The etch step (*O)SiF3 + HF(g) → *OH + SiF4(g) (HF breaking the last Si-O back bond; once the site has reacted with 1 HF) on α-quartz SiO2(0001) with 9.7 F per nm² (1.44 nm² cell) was studied in RPBE//r2SCAN+rVV10 (remark: r2SCAN+rVV10 missed its lab check on barriers), where its activation barrier (from the adsorbed state) equals 1.32 eV, its transition-state energy (relative to the separated reactants) equals 1.31 eV and its reverse barrier (from the adsorbed products) equals 1.84 eV.
The reaction AlCH3(g) + H* → AlH(CH3)* (insertion in a surface bond) at a surface Si atom at a step's edge on hydrogen-terminated 4H-SiC (000-1) with bilayer-height steps (2.62 nm² supercell) was studied in RPBE//r2SCAN+rVV10 (remark: not checked against measurements), where its activation barrier (from the adsorbed state) equals 1.28 eV, its transition-state energy (relative to the separated reactants) equals 1.31 eV and its reverse barrier equals 1.87 eV.
Within rev-vdW-DF2//r2SCAN+rVV10, the reaction Ru(dmpd)2 → C14H21Ru* + H* (by C-H scission; Ru(dmpd)2 = bis(2,4-dimethylpentadienyl)ruthenium) on bare Ru(0001) slab (surface cell area 1.01 nm²) (remark: r2SCAN+rVV10 missed its lab check on barriers; crowded by its periodic images; the adsorbed molecule has a nearly broken bond) is found to have an activation barrier (from the adsorbed state) of 0.06 eV.
The reaction O-H* + Ru(cymene)(chd) → O-Ru(cymene)(chd·H)* (Ru(cymene)(chd) = (1,3-cyclohexadiene)(p-cymene)ruthenium) on a-HfO2 slab with 6.7 surface OH per nm² (surface cell area 1.19 nm²) was studied in rev-vdW-DF2//r2SCAN+rVV10 (remark: r2SCAN+rVV10 missed its lab check on barriers; a lower path may exist; one patch of a glass that a learned potential made), where its activation barrier (from the adsorbed state) equals 1.08 eV and its transition-state energy (relative to the separated reactants) equals -0.08 eV.
Within RPBE//r2SCAN+rVV10, the etch step (*Si)2(*SiH)Si(OH) + HF(g) → (*Si)2SiF(OH) + *SiH2 (HF breaking the Si-Si dimer bond) on Si(100)-(2×1) slab fully H-capped at the dimers, one H per dimer atom (1.18 nm² supercell) (remark: r2SCAN+rVV10 missed its lab check on barriers) is found to have an activation barrier (from the adsorbed state) of 1.58 eV, a transition-state energy (relative to the separated reactants) of 1.39 eV and a reverse barrier of 2.32 eV.
Within r2SCAN+rVV10, the reaction Mo(NtBu)2(NMe2)2 → Mo(NtBu)(NMe2)2* + NtBu* (Mo(NtBu)2(NMe2)2 = bis(tert-butylimido)bis(dimethylamido)molybdenum) on bare Mo(110) (1.54 nm² cell) (remark: this method missed its lab check on barriers) is found to have an activation barrier (from the adsorbed state) of 0.47 eV and a transition-state energy (relative to the separated reactants) of -4.83 eV.
Within rev-vdW-DF2//r2SCAN+rVV10, the etch step (*Ge)(*Si)Si(OH)2 + H2O(g) → (*Si)Si(OH)3 + *GeH (H2O breaking the Si-Ge back bond; once the site has reacted with 1 H2O) on Si0.5Ge0.5(100)-(2×1):H (one H per dimer atom) (at the Si that starts bonded to O at 1.64, O at 1.65, Si at 2.36 and Ge at 2.40 Å, whose 2.40 Å bond breaks, 1.22 nm² cell) (remark: r2SCAN+rVV10 missed its lab check on barriers; one random arrangement of the alloy) is found to have an activation barrier (from the adsorbed state) of 1.07 eV, a transition-state energy (relative to the separated reactants) of 0.60 eV and a reverse barrier of 1.12 eV.
Within r2SCAN+rVV10, the etch step (*Ge)2(*GeCl)GeCl → the surface without it + GeCl2(g) (GeCl2 leaving, with its neighbour's Cl) on Ge(100)-(2×1) slab fully Cl-capped at the dimers, one Cl per dimer atom (1.28 nm² supercell) (remark: this method missed its lab check on barriers; a lower path may exist; for the first to leave a perfect terrace; the products lie above the transition state; the saddle covers only part of the step) is found to have an activation barrier of 2.67 eV and an overall barrier (largest rise from any state to a later one, desorption included) of 3.69 eV.
Within HSE06-D3(BJ)//r2SCAN+rVV10, the reaction O-[C4H12NSi]* + Hf(NMe2)4 → O-Hf(NMe2)3* + [C4H12NSi]NMe2 (Hf(NMe2)4 = tetrakis(dimethylamido)hafnium) at a full inhibitor layer of bis(dimethylamino)dimethylsilane (bound by SiMe2(NMe2)2 + H* → SiC4H12N* + C2H7N; 1.8 per nm²), less one molecule per cell, on a-Al2O3 slab with 7.2 surface OH per nm² (surface cell area 1.11 nm²) (remark: not checked against measurements; crowded by its periodic images; from a constrained structure, not a true saddle; one patch of a glass that a learned potential made; the slab has a lower form) is found to have an activation barrier (from the adsorbed state) of 1.76 eV.
Within r2SCAN+rVV10, the reaction Ru(acac)2(CO)2 → Ru(acac)2(CO)* + CO* (with further changes of bonds; Ru(acac)2(CO)2 = bis(acetylacetonato)dicarbonylruthenium) on bare C54-phase TiSi2(001) (surface cell area 1.57 nm²) (remark: this method missed its lab check on barriers; a lower path may exist; a lower, reacted state exists; includes a rearrangement of the surface; the adsorbed molecule has a nearly broken bond; the slab has a lower form) is found to have an activation barrier (from the adsorbed state) of 2.42 eV.
Within RPBE//r2SCAN+rVV10, the reaction Si3H8(g) + H* → SiH3* + Si2H6(g) (exchange with a surface group; the molecule's Si atom gives one of its own H atoms to the leaving group, and takes the surface's) at a surface Si atom on H-covered Si0.75Ge0.25(001)-2×1, strained to the lattice of Si (−1.0%) (2.36 nm² cell) (remark: not checked against measurements; one random arrangement of the alloy) is found to have an activation barrier (from the adsorbed state) of 1.66 eV, a transition-state energy (relative to the separated reactants) of 2.10 eV, a reverse barrier (from the adsorbed products) of 1.92 eV and an overall barrier (largest rise from any state to a later one, desorption included) of 2.10 eV.
The reaction C3H7Cl2Si* + H2 → C3H8Cl2Si + H* at a full inhibitor layer of trichloro(propyl)silane (bound by Si(nPr)Cl3 + H* → SiC3H7Cl2* + HCl; 2.6 per nm²) on amorphous Si3N4, surface groups: 4.3 NH2/nm² + 4.3 NH/nm² (surface cell area 1.16 nm²) was studied in ωB97M-V//r2SCAN+rVV10 (remark: r2SCAN+rVV10 missed its lab check on layers' densities and losses; a higher saddle may lie on the way; its edge-sharing tetrahedra may be unusually reactive; one patch of a glass that a learned potential made; the slab has a lower form), where its activation barrier (from the adsorbed state) equals 2.21 eV and its transition-state energy (relative to the separated reactants) equals 2.13 eV.
Within RPBE//r2SCAN+rVV10, the reaction Ru(PhEt)(Et-chd) → Ru(PhEt)* + Et-chd* (Ru(PhEt)(Et-chd) = (1-ethyl-1,4-cyclohexadiene)(ethylbenzene)ruthenium) on bare W(110) slab (surface cell area 1.13 nm²) (remark: r2SCAN+rVV10 missed its lab check on barriers; crowded by its periodic images; from a constrained structure, not a true saddle; the adsorbed molecule has a nearly broken bond) is found to have an activation barrier (from the adsorbed state) of 0.38 eV.
Within optB88-vdW//r2SCAN+rVV10, the reaction HfCp2Me2 → Hf(C5H5)2Me* + Me* (HfCp2Me2 = bis(cyclopentadienyl)dimethylhafnium) on amorphous MoO3 with 4.1 OH per nm² (a model of molybdenum's native oxide) (1.46 nm² cell) (remark: r2SCAN+rVV10 missed its lab check on barriers; from a constrained structure, not a true saddle; one patch of a glass that a learned potential made) is found to have an activation barrier (from the adsorbed state) of 0.75 eV and a transition-state energy (relative to the separated reactants) of -0.28 eV.
Within r2SCAN+rVV10, the reaction OH* + MeSO3H → O3SMe* + H2O (surface group's replacement) on hydroxylated MgO(111) with 13.1 bridging OH groups nm⁻² (0.91 nm² supercell) (remark: not checked against measurements; a higher saddle may lie on the way; a lower path may exist; the saddle covers only a later part of the step; the saddle may be that of another motion) is found to have an activation barrier (from the start of the path) of 0.99 eV, a transition-state energy (relative to the separated reactants) of -0.66 eV and a reverse barrier (from an intermediate) of 1.07 eV.
Within HSE06-D3(BJ)//r2SCAN+rVV10, the reaction Sb (adatom) + As (top layer) → Sb (top layer) + As (adatom) (an adatom's exchange into the top layer) on clean (110)-oriented AlAs surface (1.36 nm² supercell) (remark: not checked against measurements; a lower path may exist) is found to have an activation barrier of 1.40 eV and a reverse barrier of 0.82 eV.